DFT results

Calculations on Au5Cu (P4/mmm, no. 123) with DFT-r2SCAN yield a cell parameter a of 2.881 Å, a unit-cell edge length c of 11.95 Å, a volumetric mass density of 17.55 g cm⁻³ and a mean NN distance of 2.780 Å.
With DFT-r2SCAN, we obtain for Na4AuIBrCl (P2/m, no. 10) (-1.6% uniaxial strain along [001]) a cell parameter a of 7.320 Å, a lattice parameter b of 4.247 Å, a unit-cell edge length c of 7.336 Å, a volumetric mass density of 4.096 g cm⁻³, a mean NN distance of 2.926 Å and a distance from gold to the closest atom in its first coordination shell of 3.019 Å.
Calculations on MgGa2SiN4 (I-42m, no. 121) with DFT-r2SCAN yield a cell parameter a of 4.540 Å, a unit-cell edge length c of 8.515 Å, a volumetric mass density of 4.690 g cm⁻³, a mean NN distance of 1.842 Å, a distance from silicon to the closest atom in its first coordination shell of 1.752 Å and a longest Si bond length in the first coordination shell of 1.752 Å.
With DFT-HSE06, we obtain for Cd4SSeTe2 (R3m, no. 160) (-0.5% biaxial strain in the (0001) plane) a cell parameter a of 4.423 Å, a unit-cell edge length c of 43.83 Å, a volumetric mass density of 5.474 g cm⁻³, a mean NN distance of 2.675 Å, a distance from selenium to the closest atom in its first coordination shell of 2.650 Å and a longest Se bond length in the first coordination shell of 2.687 Å.
Calculations on CuAgGe2N2O2 (Pm) with DFT-r2SCAN yield a cell parameter a of 5.246 Å, a lattice parameter b of 3.065 Å, a unit-cell edge length c of 6.959 Å, a volumetric mass density of 5.605 g cm⁻³, a mean NN distance of 1.838 Å and an interaxial angle β in the conventional cell of 94.17 deg.
With DFT-HSE06, we obtain for Cu2SiS3 (Imm2, no. 44) (-2.25% biaxial strain in the (010) plane) a cell parameter a of 3.541 Å, a lattice parameter b of 11.18 Å, a unit-cell edge length c of 5.244 Å, a volumetric mass density of 4.021 g cm⁻³, a mean NN distance of 2.171 Å and a distance from silicon to the closest atom in its first coordination shell of 2.081 Å. Experimentally, unstrained Cu2SiS3 (hexagonal (wurtzite), P63mc) has a density of 3.81 g/cm³ (experimental, not X-ray).
With r²SCAN+rVV10, we obtain for PbO (Pnma) (at 1 GPa) a cell parameter a of 11.86 Å, a lattice parameter b of 3.477 Å, a unit-cell edge length c of 3.521 Å, a volumetric mass density of 10.21 g cm⁻³, a mean NN distance of 2.217 Å and a distance from oxygen to the closest atom in its first coordination shell of 2.217 Å. Measurements on PbO (phase not stated) at ambient pressure find a density of 9.35 g/cm³.
Calculations on Ag2ZrCl6 (R-3, no. 148) (-1% biaxial strain in the (0001) plane) with r²SCAN+D3(BJ) yield a cell parameter a of 6.519 Å, a unit-cell edge length c of 17.67 Å, a volumetric mass density of 3.981 g cm⁻³, a mean NN distance of 2.500 Å, a distance from zirconium to the closest atom in its first coordination shell of 2.474 Å and a longest Zr bond length in the first coordination shell of 2.474 Å.
Calculations on Pb5CdS5Se (P3m1, no. 156) (-1% uniaxial strain along [0001]) with DFT-HSE06 yield a cell parameter a of 4.199 Å, a unit-cell edge length c of 20.29 Å, a volumetric mass density of 7.437 g cm⁻³, a mean NN distance of 2.931 Å, a distance from sulfur to the closest atom in its first coordination shell of 2.801 Å and a longest S bond length in the first coordination shell of 2.990 Å.
With DFT-r2SCAN, we obtain for BeO (Pm-3n, no. 223) (at 10 GPa) a cell parameter a of 4.570 Å, a volumetric mass density of 2.611 g cm⁻³, a mean NN distance of 1.616 Å, a distance from oxygen to the closest atom in its first coordination shell of 1.616 Å, a longest O bond length in the first coordination shell of 1.616 Å and a ΔV/V0 of -5.014 %. Measurements on BeO (wurtzite, P63mc) at ambient pressure find a density of 3.01 g/cm³ (X-ray density).
Calculations on HfZr2PbO8 (I-42m, no. 121) (at 2.5 GPa) with DFT-r2SCAN yield a cell parameter a of 5.119 Å, a unit-cell edge length c of 10.55 Å, a volumetric mass density of 8.362 g cm⁻³, a mean NN distance of 2.077 Å, a distance from oxygen to the closest atom in its first coordination shell of 2.074 Å and a longest O bond length in the first coordination shell of 2.103 Å.
Calculations on Sn2TaNbO7 (Cm, no. 8) (+1% uniaxial strain along [001]) with DFT-r2SCAN yield a cell parameter a of 8.082 Å, a lattice parameter b of 6.997 Å, a unit-cell edge length c of 5.534 Å, a volumetric mass density of 6.629 g cm⁻³, a mean NN distance of 1.936 Å and a distance from tin to the closest atom in its first coordination shell of 2.171 Å.